First-principles data

orthorhombic Zn3P2O8 [Cmce] | r²SCAN | conduction-band effective mass: 0.42 m_0
tetragonal AgCo3Al4 [P4/mmm] | r²SCAN | volumetric mass density: 6.535 g/cm^3 | average nearest-neighbor distance: 2.484 angstrom | unit-cell parameter a: 2.811 angstrom | cell parameter along the c axis: 12.63 angstrom | average Ag-site bond length (14 nearest neighbors): 2.921 angstrom
monoclinic Pb2Cd3SeTe4 [Cm] | AM05 (remark: doubtful) | hole effective mass m_h* harmonically averaged over directions: 1.067 m_0
In3GaTe3Se [Cm], -1.5% uniaxial strain along [010] | GGA-PBEsol | average volume per atom: 26.8 Å³ per atom
Ni2Pd4Au3In3 [P3m1], on the lattice of Ni2Pd4Cu3In3 | r²SCAN | near-Fermi-level density of states (DOS, window half-width ≈ 0.4 eV): 0.468 states/eV per atom
tetragonal Ag4Al3 [I4mm], biaxially strained by +2.4% in the (001) plane, cell otherwise fixed | PET-OMAD-S (machine-learned potential) | energy relative to the unstrained structure: 12.04 meV atom⁻¹ | avg. in-plane stress (+ = tension): 4.521 GPa
Nb4TaC5 [I4/m] | GGA-PBEsol | average volume per atom: 11.0 Å³ per atom
tetragonal NbSiSe [P4/nmm], +1.6% equibiaxial strain in (001) | HSE06+D3(BJ) | near-Fermi-level density of states (DOS, window half-width ≈ 0.2 eV): 0.288 states/eV per atom
cubic RhCo3P [Pm-3m] | GGA-PBEsol | calculated electronic band gap: 0.00 eV
triclinic C4H20Cl6Ir2O6 [P-1], +1.6% equibiaxial strain in (001) | DFT-LDA | calculated electronic band gap: 1.89 eV
orthorhombic CaMgTi4O10 [Amm2] | r²SCAN+D3(BJ) (remark: doubtful) | conduction-band effective mass: 1.33 m_0
orthorhombic C2N2S2Se [Pnma] | optB88-vdW | calculated smallest valence-to-conduction band gap at the same k-point: 2.299 eV
C5H5NO [P41212], at 4 GPa | DSH | calculated electronic band gap: 5.75 eV
tetragonal SrCu3O4 [P4/mmm] | GGA-PBEsol (remark: doubtful) | average volume per atom: 13.2 Å³ per atom
V3Te2Se4 [Cm], -1% uniaxial strain along [010] | rev-vdW-DF2 | near-Fermi-level density of states (DOS, window half-width ≈ 0.2 eV): 0.547 states/eV per atom | energy relative to the unstrained structure: 0.573 meV atom⁻¹ | uniaxial stress σ (positive in tension): -0.912 GPa
trigonal Cd2Zn2Se3Te [P3m1] | r²SCAN | bulk modulus K: 52 GPa